We ran DFT-PBEsol on the band of the antisymmetric C-H stretch of CH3 bonded to C (the lower in wavenumber of 2 such; one mode per cell) at the reacting site after the step O-MoCl4* + BEt3 → O-MoEtCl3* + BEt2Cl (earlier: MoCl5 binds at O-H and loses Cl as HCl) on (101) surface of α-cristobalite SiO2 with 4.9 Q³ silanols/nm² (slab model with a cell area of 1.6 nm²) (remark: such values missed their lab check in r2SCAN+rVV10; the product may have lower forms) and found that its harm. freq. is 2969 cm-1.